Simulation summary

| compound | symmetry | system | functional | remark | result |
|---|---|---|---|---|---|
| additional N atom in a-Ta4N | - | average over simulation cells, without tunneling correction | r²SCAN + harmonic transition-state theory | not checked against measurements; exchange with the host's own atoms wasn't searched, and may be easier; for H in metallic glasses such barriers are mostly above the measured ones; a learned potential made the glass; may be off by several orders of magnitude | lg(D/(m²·s⁻¹)) at 25 °C -43.0; lg(D/(m²·s⁻¹)) at 100 °C -35.6; lg(D/(m²·s⁻¹)) at 400 °C -22.6 |
| additional S atom in a-Ti42Si8N50 | - | average over simulation cells, without tunneling correction | PBEsol + harmonic transition-state theory on rescaled r²SCAN geometries and vibrations | not checked against measurements; the glass itself settled at a site, which makes this unsure; a most stable site has a host atom moved to another place, and a lower one may have been missed; mostly host atoms move at a saddle, so the prefactor is poor; a cell of the glass isn't fully settled; the settled glass's own saddles weren't calculated, which makes the barrier unsure; a site's energy may be too low, if the glass itself settled; for H in metallic glasses such barriers are mostly above the measured ones; a learned potential made the glass; may be off by several orders of magnitude | lg(D/(m²·s⁻¹)) at 25 °C -69.7; lg(D/(m²·s⁻¹)) at 100 °C -57.1; lg(D/(m²·s⁻¹)) at 400 °C -34.6 |
| cobalt monosilicide (CoSi) | P213 | interstitial H (H_i) diffusion, tunneling neglected | r²SCAN + harmonic transition-state theory | not checked against measurements; one hop wasn't confirmed by a DFT saddle, so a barrier may be higher | base-10 logarithm of the diffusivity D (m²/s) at 100 °C -19.1; base-10 logarithm of the diffusivity D (m²/s) at 400 °C -13.2; base-10 logarithm of the diffusivity D (m²/s) at 800 °C -10.4; Arrhenius activation energy Ea of diffusion at 400 °C 0.99 eV; log10 of the diffusion pre-exponential factor D0 (m²/s) at 400 °C -5.8 |
| Pd | Fm-3m | I migration by the interstitial mechanism | r²SCAN + harmonic transition-state theory | not checked against measurements; run without spin, though r2SCAN would give the crystal moments; the small cell strains the interstitial, raising its energy; the small cell strains the saddle, raising its energy; one saddle of the network is mostly a move of host atoms, with an assumed prefactor; most of the impurity would be trapped at vacancies, so a measured diffusivity would be lower | base-10 logarithm of the diffusivity D (m²/s) at 100 °C -13.2; base-10 logarithm of the diffusivity D (m²/s) at 400 °C -10.0; base-10 logarithm of the diffusivity D (m²/s) at 800 °C -8.6; Arrhenius activation energy Ea of diffusion at 400 °C 0.52 eV; log10 of the diffusion pre-exponential factor D0 (m²/s) at 400 °C -6.1 |